The reaction Si-H* + Hacac → Si-acac* + H2 (Hacac = acetylacetone (enol)) on Si(100)-(2×1), with one H on each dimer atom (1.18 nm² cell) was studied in ωB97M-V//r2SCAN+rVV10 (remark: r2SCAN+rVV10 missed its lab check on barriers; a higher saddle may lie on the way), where its activation barrier from the adsorbed state equals 1.61 eV and its transition-state energy referenced to the reactants at infinite separation equals 1.07 eV. The reaction SiMe3(NHSiMe3) → hmds* + H* (by N-H scission, opening one of the surface's Si-O bonds; SiMe3(NHSiMe3) = hexamethyldisilazane) on amorphous SiO2 surface with an OH density of 4.1 nm⁻² (lateral cell area: 1.45 nm²) was studied in optB88-vdW//r2SCAN+rVV10 (remark: r2SCAN+rVV10 missed its lab check on barriers; one patch of a glass that a learned potential made; the adsorbed and transition states count from slightly different forms of the surface; the slab has a lower form), where its activation barrier from the adsorbed state equals 1.21 eV. The etch step (*N)2(*NH)SiH + HF(g) + H2O(g) → (*N)2SiHF···*NH2 + H2O(g) (HF adding across the Si-N back bond (to *NH), with H2O as the proton's relay) on (0001)-oriented β-Si3N4 covered by NH2 and NH species at respective areal densities of 6.0 and 6.0 per nm² (periodic slab with a lateral area of 1.50 nm²) was studied in r2SCAN+rVV10 (remark: this method missed its lab check on barriers), where its activation energy from the adsorbed state equals 0.82 eV, its ΔE‡ measured from the separated reactants equals -0.38 eV, its reverse barrier from the adsorbed products equals 0.38 eV and its overall E_a (max. rise from any state to a later one, incl. desorption) equals 1.12 eV. The reaction Ru(C6H6)(chd) → Ru(chd)* + C6H6* (Ru(C6H6)(chd) = (benzene)(1,3-cyclohexadiene)ruthenium) on Ru (0001), bare (lateral cell area: 1.01 nm²) was studied in rev-vdW-DF2//r2SCAN+rVV10 (remark: r2SCAN+rVV10 missed its lab check on barriers; a higher saddle may lie on the way; crowded by its periodic images; the adsorbed molecule has a nearly broken bond; the saddle covers only part of the step), where its activation barrier from the adsorbed state equals 0.87 eV. Within r2SCAN+rVV10, the reaction Si(nPr)(OMe)3 → Si(nPr)(OMe)2* + OMe* (with further changes of bonds; Si(nPr)(OMe)3 = trimethoxy(propyl)silane) on amorphous HfO2 surface with an OH density of 6.7 nm⁻² (lateral cell area: 1.19 nm²) (remark: this method missed its lab check on barriers; a lower path may exist; one patch of a glass that a learned potential made) is found to have an activation barrier from the adsorbed state of 0.85 eV and a transition-state energy referenced to the reactants at infinite separation of -0.69 eV. The reaction BH3(g) → BH2* + H* (dissociative adsorption) at two neighbouring rebonded atoms at a step's foot (bare Ge and bare Ge) on H-covered Si(001)-(2×1) with rebonded SB step edges, apart from the reacting sites (4.73 nm² slab cell) was studied in r2SCAN+rVV10 (remark: this method missed its lab check on barriers; a higher saddle may lie on the way; the saddle covers only a later part of the step), where its E_a from the start of the path equals 0.02 eV, its apparent barrier referenced to separated reactants equals -1.38 eV and its reverse barrier equals 0.51 eV. Within rev-vdW-DF2//r2SCAN+rVV10, the etch step CHF3(g) → CHF2 (on 1 Si) + F (on 1 Si) (CHF3 breaking its C-F bond) on clean (010) facet of NiSi (space group No. 62, Pnma setting, b shortest) (lateral cell area of 1.13 nm²) (remark: not checked against measurements; a structure isn't fully relaxed; the surface is metastable, as it has a lower form) is found to have an activation energy from the adsorbed state of 0.75 eV, an energy of the TS referenced to the separated reactants of 0.58 eV, a reverse barrier of 2.76 eV and an overall barrier (largest rise from any state to a later one) of 0.75 eV. Within HSE06-D3(BJ)//r2SCAN+rVV10, the reaction H(g) + CH3* → CH2* + H2(g) (abstraction by a radical) at a surface C atom at a step's edge on stepped 4H-SiC(0001) surface with bilayer steps, H-terminated except at the reaction site (co-adsorbed H on an adjacent C, slab supercell with 2.62 nm² surface area per side) (remark: r2SCAN+rVV10 missed its lab check on barriers) is found to have an activation energy from the adsorbed state of 0.29 eV, an apparent barrier referenced to separated reactants of 0.28 eV, a reverse barrier from the adsorbed products of 0.64 eV and an effective energy barrier including the desorption step (largest climb from any state to any later state) of 0.29 eV. The reaction O-H* + SiMe3(NMe2) → O-SiMe3* + HNMe2 (SiMe3(NMe2) = (dimethylamino)trimethylsilane) on hydroxylated monoclinic ZrO2 (-111) surface with a bridging OH density of 4.5 nm⁻² (lateral cell area: 1.33 nm²) was studied in HSE06-D3(BJ)//r2SCAN+rVV10 (remark: r2SCAN+rVV10 missed its lab check on barriers; includes a rearrangement of the surface), where its activation barrier from the adsorbed state equals 0.93 eV. The reaction O-H* + SiHCl3 → O-SiCl3* + H2 on amorphous Al2O3 with 7.2 OH per nm² (1.11 nm² cell) was studied in rev-vdW-DF2//r2SCAN+rVV10 (remark: r2SCAN+rVV10 missed its lab check on barriers; a higher saddle may lie on the way; includes a surface proton's move; one patch of a glass that a learned potential made; other bonds change too; the slab has a lower form), where its activation barrier from the adsorbed state equals 0.65 eV. Within HSE06-D3(BJ)//r2SCAN+rVV10, the ligand transfer F* + SiHCl(CH3)2 → Cl* + SiHF(CH3)2, which hands Cl to a top Al atom (originally bonded to 5 F) on amorphous AlF3 (lateral cell area of 1.39 nm²) (remark: r2SCAN+rVV10 missed its lab check on barriers; a higher saddle may lie on the way; one site of one small amorphous model; the barrier may be largely the molecule's release from another site) is found to have an activation energy from the adsorbed state of 1.42 eV, an energy of the TS referenced to the separated reactants of 0.27 eV and a reverse barrier from the adsorbed products of 0.74 eV.